Simulation summary

rhombohedral GePt3Sr2 (R-3m) by HSE06 hybrid DFT → ΔE_f -0.89 eV atom⁻¹
KRbAg2O4 (Amm2) by HSE06 hybrid DFT → calculated band gap E_g 2.54 eV